CsCl-type ruthenium monosilicide (Pm-3m, cubic); optB88-vdW//rev-vdW-DF2; ΔHf(298 K), harmonic approximation -0.479 eV atom⁻¹
hafnium dodecaboride (Fm-3m, cubic); r2SCAN+rVV10//rev-vdW-DF2 (remark: not checked against measurements); ΔHf(298 K), harmonic approximation -0.203 eV atom⁻¹
VAl10 (Fd-3m); RPBE//rev-vdW-DF2; ΔHf(298 K), harmonic approximation -0.091 eV atom⁻¹
Ni3N (P6322); r2SCAN+rVV10//rev-vdW-DF2 (remark: not checked against measurements); heat of formation at 298 K from solid nickel and N2 gas at 1 bar, with harmonic phonons -0.002 eV atom⁻¹
aluminum diboride (P6/mmm, hexagonal); RPBE//rev-vdW-DF2 (remark: not checked against measurements); ΔHf(298 K), harmonic approximation -0.043 eV atom⁻¹
cupric bromide (C2/m, monoclinic); r2SCAN+rVV10//rev-vdW-DF2 (remark: not checked against measurements; has imaginary modes; open d shells are described poorly without a U); heat of formation at 298 K from solid copper and Br2 gas at 1 bar, with harmonic phonons -0.607 eV atom⁻¹
trinickel silicide (Pm-3m, cubic); rev-vdW-DF2; ΔHf(298 K), harmonic approximation -0.447 eV atom⁻¹
skutterudite IrP3 (Im-3); RPBE//rev-vdW-DF2 (remark: not checked against measurements); heat of formation at 298 K from solid iridium and black phosphorus, with harmonic phonons -0.663 eV atom⁻¹
Nb3Cl7 (Cmce, orthorhombic); RPBE//rev-vdW-DF2 (remark: not checked against measurements); heat of formation at 298 K from solid niobium and Cl2 gas at 1 bar, with harmonic phonons -1.179 eV atom⁻¹
ruthenium(VIII) oxide (P-43n, cubic); rev-vdW-DF2 (remark: not checked against measurements); heat of formation at 298 K from solid ruthenium and O2 gas at 1 bar, with harmonic phonons -0.728 eV atom⁻¹
molybdenum dibromide dioxide (Cc, monoclinic); RPBE//rev-vdW-DF2 (remark: not checked against measurements; has imaginary modes); formation enthalpy at 298 K in the harmonic approximation, referenced to solid Mo, O2 gas at 1 bar and Br2 gas at 1 bar -1.218 eV atom⁻¹
hexagonal palladium silicide; RPBE//rev-vdW-DF2 (remark: counts from a falsely ferromagnetic state of an element); ΔHf(298 K), harmonic approximation -0.667 eV atom⁻¹
cubic silicon diphosphide; optB88-vdW//rev-vdW-DF2 (remark: not checked against measurements); heat of formation at 298 K from solid silicon and black phosphorus, with harmonic phonons -0.104 eV atom⁻¹
tungsten semicarbide (Pbcn, orthorhombic); RPBE//rev-vdW-DF2 (remark: not checked against measurements); ΔHf(298 K), harmonic approximation -0.030 eV atom⁻¹
Magnéli phase V5O9; r2SCAN+rVV10//rev-vdW-DF2 (remark: not checked against measurements; open d shells are described poorly without a U); heat of formation at 298 K from solid vanadium and O2 gas at 1 bar, with harmonic phonons -2.721 eV atom⁻¹
diruthenium phosphide (Pnma, orthorhombic); RPBE//rev-vdW-DF2 (remark: not checked against measurements; has imaginary modes); heat of formation at 298 K from solid ruthenium and black phosphorus, with harmonic phonons -0.399 eV atom⁻¹
CsCl-type ZnRh; rev-vdW-DF2 (remark: not checked against measurements); ΔHf(298 K), harmonic approximation -0.369 eV atom⁻¹
Nb5P3 (Pnma, orthorhombic); r2SCAN+rVV10//rev-vdW-DF2 (remark: not checked against measurements); heat of formation at 298 K from solid niobium and black phosphorus, with harmonic phonons -1.003 eV atom⁻¹
Nb3P (P42/n, tetragonal); optB88-vdW//rev-vdW-DF2 (remark: not checked against measurements); heat of formation at 298 K from solid niobium and black phosphorus, with harmonic phonons -0.622 eV atom⁻¹
Mo4P3 (Pnma, orthorhombic); RPBE//rev-vdW-DF2 (remark: not checked against measurements); heat of formation at 298 K from solid molybdenum and black phosphorus, with harmonic phonons -0.554 eV atom⁻¹
L10 ZnPt; optB88-vdW//rev-vdW-DF2 (remark: not checked against measurements); ΔHf(298 K), harmonic approximation -0.563 eV atom⁻¹
palladium tetrafluoride (Fdd2, orthorhombic); rev-vdW-DF2 (remark: not checked against measurements; counts from a falsely ferromagnetic state of an element); heat of formation at 298 K from solid palladium and F2 gas at 1 bar, with harmonic phonons -1.232 eV atom⁻¹
Pd3Si (Pnma); rev-vdW-DF2 (remark: counts from a falsely ferromagnetic state of an element); ΔHf(298 K), harmonic approximation -0.586 eV atom⁻¹
Nb2P5 (Pnma, orthorhombic); optB88-vdW//rev-vdW-DF2 (remark: not checked against measurements); heat of formation at 298 K from solid niobium and black phosphorus, with harmonic phonons -0.587 eV atom⁻¹